Calculated properties

compound & symmetry & case & theory & remark & 300 K lattice-scattering resistivity in the basal plane [μΩ·cm] & c-axis electron-phonon resistivity at room temperature [μΩ·cm] & λ$_{e}$-ph & electronic mean free path at room temperature [nm] & measured \\
\hline
MoIr3 & P63/mmc & - & r2SCAN & - & 15.00 & 14.50 & 0.405 & 7.312 & - \\
NiCu & I4$_{1}$/amd, No. 141 & - & PBEsol & - & 4.973 & 7.246 & 0.077 & 24.42 & - \\
YNi$_{2}$Ga & R-3m, No. 166 & - & r2SCAN & - & 10.85 & 28.77 & 0.407 & 6.893 & - \\
ScCuSn & P63mc & - & PBEsol & doubtful & 14.97 & 40.94 & 0.070 & 27.75 & - \\
γ-TiAl & P4/mmm & - & PBEsol & - & 16.28 & 29.19 & 0.422 & 5.203 & TiAl (phase not stated): resistivity = 48.5 μΩ cm (fused sample) \\
D019 WIr$_{3}$ & - & - & PBEsol & - & 17.65 & 14.18 & 0.364 & 7.260 & - \\
ZrAuAl2 & P4/mmm & on the lattice of ZrAuGa2 & r2SCAN & - & 17.00 & 14.20 & 0.360 & 9.245 & - \\
InMg & P4/mmm & - & r2SCAN & - & 5.302 & 6.228 & 0.502 & 15.14 & - \\